First-principles data

According to DFT-r2SCAN, Pt5CdP (space group P4/mmm) has a width of the energy range where the principal components of Re ε differ in sign of 0.00 eV.